{"formula": "F,H-passivated GaN(10-10) (1 F per outermost Ga, 1 H per outermost N)", "case": "recoil ejection of F from the surface, PKA: outermost F with 1 F–Ga bond to the surface, direction: outward normal, cell: 0.99 nm², temperature: 0 K", "xc": "DFT-r2SCAN", "remark": "not checked against measurements", "energy to remove a neutral F atom to infinity without relaxation [eV]": 5.72}
{"formula": "S/Mo(110) at a coverage of 4.8 atoms/nm²", "case": "recoil ejection of S from the surface, outermost surface S, 3-fold coordinated to Mo, kicked straight out along the normal, lateral cell area 0.84 nm², 0 K", "xc": "r2SCAN+rVV10 on r2SCAN geometries", "remark": "the same calculation in r2SCAN missed its lab check on differences between elements' cohesive energies", "energy to remove a neutral S atom to infinity without relaxation [eV]": 6.07}
{"formula": "(100) silicon substrate, originally bare with buckled dimers in a p(2×2) pattern, that has taken up 3.4 × 10¹⁴ H atoms cm⁻²", "case": "recoil ejection of H from the surface, PKA: outermost H with 1 H–Si bond to the surface, direction: outward normal, cell: 1.18 nm², temperature: 0 K", "xc": "PBEsol on r2SCAN geometries", "remark": "the same calculation in r2SCAN missed its lab check on differences between elements' cohesive energies", "energy to remove a neutral H atom to infinity without relaxation [eV]": 3.49}
{"formula": "p(2×2)-reconstructed Ge(100) slab (initially adsorbate-free, tilted dimers) with HBr added at an areal density of 4.7 nm⁻²", "case": "recoil ejection of Br from the surface, PKA: outermost Br with 1 Br–Ge bond to the surface, direction: outward normal, cell: 1.28 nm², temperature: 0 K", "xc": "DFT-r2SCAN", "remark": "this method missed its lab check on differences between elements' cohesive energies", "energy to remove a neutral Br atom to infinity without relaxation [eV]": 3.30}
{"formula": "β-Si3N4(0001) with 6.0 OH and 6.0 NH per nm²", "case": "recoil ejection of H from the surface, kick along the outward normal to the H atom, which has 1 H-N bond to the surface and lies 0.69 Å below the highest atom, 1.50 nm² cell at 0 K", "xc": "PBEsol on r2SCAN geometries", "remark": "not checked against measurements", "energy to remove a neutral H atom to infinity without relaxation [eV]": 5.01}
{"formula": "amorphous HfO2, OH-terminated at 6.7 per nm²", "case": "recoil ejection of H from the surface, PKA: outermost H with 1 H–O bond to the surface, direction: outward normal, cell: 1.19 nm², temperature: 0 K", "xc": "PBEsol on r2SCAN geometries", "remark": "not checked against measurements; a learned potential made the glass", "energy to remove a neutral H atom to infinity without relaxation [eV]": 5.42}